Simulation summary

clean Ru(0001), reaction HfCp2Me2 → Hf(C5H5)2Me* + Me* (HfCp2Me2 = bis(cyclopentadienyl)dimethylhafnium), 1.01 nm² surface unit cell / r²SCAN+rVV10 (remark: not checked against measurements) / E(adsorbed products) − E(separated reactants): -3.30 eV
*CH₂C(O)CHC(CH₂)O → *CH₂C(O)CHC(CH)O + *H over Mo(321) / r²SCAN+rVV10//rev-vdW-DF2 (remark: not checked against measurements) / ΔE_rxn (species adsorbed separately): -0.85 eV
W(110) with 8.0 F per nm² on its terrace, etch step *WF5 + *F → WF6(g) (the W is an adatom, and takes F from the terrace), 1.13 nm² cell / RPBE//r²SCAN+rVV10 (remark: not checked against measurements) / energy change of reaction through to fully separated products: 0.76 eV / ΔE_rxn before desorption of the products: 1.52 eV / desorption energy of the product molecule: -0.76 eV
bare (100) face of TiN, reaction [CH3O]* + HfCl4 → Cl* + [CH3O]HfCl3 at a full inhibitor layer of trimethoxy(propyl)silane (bound by Si(nPr)(OMe)3 → SiC5H13O2* + CH3O*; 1.7 per nm²), 1.78 nm² surface unit cell / optB88-vdW//r²SCAN+rVV10 (remark: not checked against measurements) / ΔEr for non-interacting reactants going to non-interacting products: -0.43 eV
hydrogen-terminated silicon (110) surface with one H atom on each topmost Si, reaction Si2H6 → SiH2(SiH3)* + H* (opening one of the surface's Si-Si bonds), 1.25 nm² surface unit cell / rev-vdW-DF2//r²SCAN+rVV10 (remark: not checked against measurements) / E(adsorbed products) − E(separated reactants): 0.78 eV
reaction Rh(Me-amd)(CO)* → Rh(CO)* + Me-amd* on Rh(111), Me-amd: N,N'-dimethylacetamidinate / optB88-vdW//rev-vdW-DF2 (remark: this method puts whole depositions too far uphill) / ΔE_rxn (species adsorbed separately): 0.50 eV
decomposition of adsorbed CH₃Cl to adsorbed CH₃ and adsorbed Cl on the nitrogen-terminated (101̄1) face of ε-TaN / RPBE//rev-vdW-DF2 (remark: not checked against measurements) / ΔE_rxn (species adsorbed separately): -2.48 eV
decomposition of adsorbed Al(C₂H₅)₃I to adsorbed Al(C₂H₅)₂I and adsorbed C₂H₅ on Al/Sc-terminated Al₃Sc(111) / RPBE//rev-vdW-DF2 (remark: this method puts whole depositions too far uphill; an adsorbate has partly split) / ΔE_rxn (species adsorbed separately): -0.38 eV
the reaction Si2H6* → 2 SiH3* on Mo/Si-terminated tetragonal MoSi2(110) / RPBE//rev-vdW-DF2 (remark: not checked against measurements; an adsorbate has partly split) / ΔE_rxn (species adsorbed separately): 0.01 eV
clean Ir(111), reaction ZnEt* → Zn* + Et* (further dissociation; following ZnEt2 → ZnEt* + Et*; the grafted Zn is bonded to three Ir of the surface), surface cell area 1.02 nm² / r²SCAN+rVV10 (remark: not checked against measurements) / reaction energy (ΔE_rxn): 0.12 eV
a-SiO₂ with a surface OH coverage of 4.1 per nm², reaction [C4H11O2Si]* + Ru(tmm)(CO)3 → [C4H11O2Si]Ru(tmm)(CO)2* + CO (Ru(tmm)(CO)3 = tricarbonyl(trimethylenemethane)ruthenium) at a full inhibitor layer of butyltrihydroxysilane (bound by Si(nBu)(OH)3 + H* → SiC4H11O2* + H2O; 2.8 per nm²), 1.45 nm² surface unit cell / ωB97M-V//r²SCAN+rVV10 (remark: not checked against measurements; one patch of a glass that a learned potential made; the slab has a lower form) / E(adsorbed products) − E(separated reactants): 0.33 eV
pristine C54-TiSi₂(001), reaction HfCp2Me2 → Hf(C5H5)2Me* + Me* (with further changes of bonds; HfCp2Me2 = bis(cyclopentadienyl)dimethylhafnium), 1.57 nm² surface unit cell / rev-vdW-DF2//r²SCAN+rVV10 (remark: not checked against measurements; other bonds change too; the slab has a lower form) / E(adsorbed products) − E(separated reactants): -1.19 eV